DFT results

## diamond (carbon), Tc_{C}, charge +1, spin 1, about Td symmetry, nucleus: Tc with 12 C at 1.84 to 2.58 Å, part of the defect and with the most spin
r2SCAN on HSE06 geometries results
remark: transition-metal guests' couplings missed their lab check; the orbital term is left out, and may be large
isotropic ⁹⁹Tc hyperfine coupling a: -202 MHz
axial ⁹⁹Tc hyperfine coupling b (A∥ = a + 2b): 0.00 MHz